Compound, Space group, Functional, ρ [g/cc], Signed distance to the hull of all other phases (positive above) [meV/atom], Crystal binding energy relative to isolated atoms [eV/atom], Electronic density of states at the Fermi level N(EF) [per eV per atom]
Mo5P3, P21/m, r2SCAN+rVV10, 8.30, 30, 5.60, 0.51